{"formula": "glassy InGaZnO4", "case": "In atom (neighbours O at 2.06, 2.13, 2.17, 2.19, 2.21 and 2.43 Å; nearest metal Ga at 3.02 Å; 4.19 Å from the defect) at an O vacancy (charge +1; the missing O was bonded to 1 Ga and 3 Zn; nearest metals Ga at 1.6 Å, Zn at 2.0 Å, Zn at 2.7 Å, Zn at 2.8 Å and Ga at 3.6 Å)", "xc": "LAK on r2SCAN geometries", "remark": "not checked against measurements; a learned potential made the glass; the isotropic part lacks core polarization; this form is never the stable one in HSE06", "isotropic hyperfine parameter a for In-115 [MHz]": 18.3, "weakest principal hyperfine coupling to the indium-115 nucleus [MHz]": 17.0, "second-strongest principal hyperfine coupling to the indium-115 nucleus [MHz]": 17.5, "¹¹⁵In hyperfine coupling tensor principal component (largest in magnitude) [MHz]": 20.5}
{"formula": "amorphous oxide of In and Zn in the atomic ratio 2:1", "case": "In atom (neighbours O at 2.08, 2.13, 2.13, 2.18, 2.25 and 2.49 Å; nearest metal Zn at 3.09 Å; 5.25 Å from the defect) at an O vacancy (charge +1; the missing O was bonded to 1 In and 2 Zn; nearest metals Zn at 1.8 Å, In at 2.1 Å, Zn at 2.5 Å, In at 3.5 Å and In at 3.5 Å)", "xc": "HSE06 on r2SCAN geometries", "remark": "not checked against measurements; a learned potential made the glass; this method's Ga and In couplings were 30 to 70% too small in two measured radicals; the isotropic part lacks core polarization; this form is never the stable one in HSE06", "isotropic hyperfine parameter a for In-115 [MHz]": 35.1, "weakest principal hyperfine coupling to the indium-115 nucleus [MHz]": 33.7, "second-strongest principal hyperfine coupling to the indium-115 nucleus [MHz]": 33.8, "¹¹⁵In hyperfine coupling tensor principal component (largest in magnitude) [MHz]": 37.7}